DFT results

When Zr on the Mg site in pyrite-type MgO2 (1 in 8) is calculated with DFT (PBEsol), the substitutional energy is -2.32 eV.

When Zr substituting for La in Ba3Mg4La (P4/mmm) (1 in 4) is calculated with HSE06 hybrid DFT, the substitutional energy is 1.24 eV.

When Zr on the Mo site in tetragonal MoTaN (P4/nmm) (1 in 8) is calculated with r2SCAN+SOC, the substitutional energy is 0.74 eV.

We ran DFT-LDA on Zn on the Cu site (site 2 of 2) in triclinic CuSrBa (P1) (1 in 12) (remark: doubtful: it includes the strain energy of another functional's geometry) and found that its substitutional energy is -0.06 eV.